First-principles data

crystal, symmetry, functional, remark, hole effective mass (harmonic mean over directions) [m_e]
tetragonal Ca2Au2SeTeF2, "P4mm, #99", LDA, doubtful, 0.873